{"compound": "free-standing (100) slab of tetragonal (P42/nmc) HfO₂ with 8 cation layers", "system": "indices for (a, b, c) = (3.6, 3.6, 5.2) Å, 3 HCl(ads) per 37 Å² on each side", "method": "one-shot HSE06 on r2SCAN+rVV10 orbitals and geometries", "remark": "not checked against measurements; some molecules are loosely bound and turn easily; sensitive to the arrangement of H; the k-mesh can miss a band edge", "electron affinity measured from the bulk EC to the mean of the two surface vacuum levels [eV]": 2.80}